Calculated properties

## monoclinic NiAg2Cu3 (space group P2/m, monoclinic)
TM results
remark: doubtful: the cell isn't fully relaxed
average DOS within approximately ±0.2 eV of the Fermi level: 0.419 states/eV per atom

## tetragonal MgPt2In (space group I4/mmm, tetragonal), ε_biax = +3% in the (001) plane, all other strains zero
LDA results
average DOS within approximately ±0.2 eV of the Fermi level: 0.351 states/eV per atom
average band velocity magnitude at EF: 7.645 10⁵ m/s
strain-induced change in total energy: 30.33 meV atom⁻¹
average of the two in-plane principal stresses (tension taken as positive): 9.352 GPa

## Pt2Mo-type VNi2 (space group Immm, orthorhombic)
GAM results
average DOS within approximately ±0.2 eV of the Fermi level: 0.961 states/eV per atom
average band velocity magnitude at EF: 3.086 10⁵ m/s

## orthorhombic HfTi2O (space group Cmmm, orthorhombic)
r2SCAN results
average DOS within approximately ±0.2 eV of the Fermi level: 0.463 states/eV per atom
average band velocity magnitude at EF: 3.709 10⁵ m/s

## rock salt tin monophosphide
WC+SOC results
average DOS within approximately ±0.2 eV of the Fermi level: 0.320 states/eV per atom
average band velocity magnitude at EF: 13.93 10⁵ m/s

## rhombohedral Nb3Mo3AgAl (space group R3, rhombohedral)
r2SCAN+SOC results
average DOS within approximately ±0.2 eV of the Fermi level: 0.999 states/eV per atom

## YAu4Ag2 (space group I4/mmm)
WC results
average DOS within approximately ±0.2 eV of the Fermi level: 0.530 states/eV per atom

## monoclinic HfZrTa2Si2 (space group Cm, monoclinic)
rMS-RPBEl results
average DOS within approximately ±0.2 eV of the Fermi level: 0.535 states/eV per atom